Ni2CoSc8(010) surface in C2/m, No. 12, Ni2CoSc8-terminated, with Ni2CoSc8 beneath / DFT (r2SCAN) / directionally averaged tensile surface stress 1.1 N/m
AuAg3Ca2(001) surface in Cm, No. 8, Ag-terminated, with CaAu beneath / DFT (r2SCAN) / workfunction 3.62 eV
CoPt in Pmma, (101) surface, ending in Co over Pt / DFT (r2SCAN) / directionally averaged tensile surface stress 0.9 N/m
zinc aluminate spinel in Fd-3m, No. 227, Li on the Zn site / DD-RSH-CAM (remark: further charges may be stable) / zero-phonon energy for electron capture at a centre of charge 0 5.86 eV / Franck–Condon relaxation energy on electron trapping by the 0 charge state 1.73 eV / mean phonon energy ħω for electron capture at q = 0 75 meV / lower-bound estimate of the Huang–Rhys parameter S for electron trapping in charge state 0 23.2 / classical NMP barrier (e⁻ capture, initial charge state 0) 2.45 eV / emission peak energy for radiative electron capture in charge state 0 4.13 eV
ZnSrSbBr in R-3m, No. 166 / r2SCAN+rVV10 / formation energy relative to the convex hull 28 meV per atom / cohesive energy (E_coh) 3.23 eV/atom / D_calc 4.89 g cm⁻³ / heat of formation with spin-orbit effects included -1.250 eV/atom
lanthanum yttrium sulfide (LaYS3) in P2_1/m, No. 11 / DFT (r2SCAN) / formation energy relative to the convex hull 0.0 meV per atom / cohesive energy (E_coh) 5.86 eV/atom / D_calc 4.49 g cm⁻³
δ-strontium metasilicate, N on the O site, Wyckoff position 2i (0.44, 0.69, 0.86), at the chemical potential limit that most favours the defect / r2SCAN with HSE06 band edges / formation energy with the Fermi level at midgap 1.45 eV
Cu2CdSnTeSe3 in Cm, Sb on Sn's site / r2SCAN+rVV10 with HSE06 band edges / (0/1+) donor level above the valence band 0.43 eV / (0/1+) donor level below the conduction band 0.16 eV
cubic yttrium(III) oxide in Ia-3, No. 206, oxygen–yttrium divacancy (V(O)–V(Y)) / DFT (r2SCAN) (remark: the host may rearrange around v_O–v_Y(+2)) / metastable (1+/2+) double donor level above the valence band 0.79 eV
Ta3Ge in I-4, neutral Ta vacancy, site 8g at 0.02 0.14 0.24, Ta-rich / DFT (r2SCAN) / energy of formation with atoms fixed at their unrelaxed positions 2.61 eV / variation of the total magnetic moment 0.0 Bohr magnetons
WZn2O4 in C2/c, No. 15, native W interstitial / DD-RSH-CAM / (2+/3+) triple donor level above the valence band 0.34 eV / (2+/3+) triple donor level below the conduction band 1.78 eV
ZrHf7O16 in P1, No. 1, Er on the Zr site / r2SCAN with HSE06 band edges / emission bandwidth at room temperature for electron capture by a center of charge 0 0.63 eV